First-principles data

AlAuTi (space group P6$_3$/mmc, no. 194)
functional: DFT-r2SCAN
surface energy of the lowest termination of the easiest face: 1.10 J/m²
work function of the lowest termination of the easiest face: 4.53 eV

β-Ta$_2$N
functional: DFT-r2SCAN
surface energy of the lowest termination of the easiest face: 2.41 J/m²
work function of the lowest termination of the easiest face: 4.13 eV

FeCoB (space group Fmmm)
functional: DFT-r2SCAN
surface energy of the lowest termination of the easiest face: 2.55 J/m²
work function of the lowest termination of the easiest face: 4.78 eV

ZnSc$_3$O (space group Pm$\bar{3}$m, no. 221)
functional: DFT-r2SCAN
surface energy of the lowest termination of the easiest face: 1.31 J/m²
work function of the lowest termination of the easiest face: 3.07 eV

Sn$_2$Ti (space group Fddd, no. 70)
functional: r2SCAN+rVV10
surface energy of the lowest termination of the easiest face: 0.85 J/m²
work function of the lowest termination of the easiest face: 4.36 eV

Mo$_2$BC (space group Cmcm, no. 63)
functional: DFT-r2SCAN
surface energy of the lowest termination of the easiest face: 2.01 J/m²
work function of the lowest termination of the easiest face: 4.12 eV

hexagonal Sb2Te (space group P-3m1)
functional: r2SCAN+rVV10
surface energy of the lowest termination of the easiest face: 0.15 J/m²
work function of the lowest termination of the easiest face: 4.48 eV

Al$_2$GaMn (space group I4/mmm, no. 139)
functional: DFT-r2SCAN
surface energy of the lowest termination of the easiest face: 0.86 J/m²